DFT results

We ran r²SCAN on tetragonal Al1 Ge2 Th6 [I4/mcm] and found that its crystal density is 10.24 g cm⁻³, its energy relative to the most stable decomposition products is 6 meV per atom, its energy of cohesion is 5.72 eV atom⁻¹ and its electronic DOS g(E$_F$) is 0.79 per eV per atom.